When a neutral V_Bi center in a sheet of BiSbTe3 (20-atom simulation cell) is calculated with PBEsol (remark: doubtful: the moment doesn't fit the electron count, so bands are partly filled on this k-mesh), the calculated largest energy gap near the Fermi level is 0.663 eV and the calculated energy of the lowest unoccupied state relative to the highest occupied state is 0.000 eV.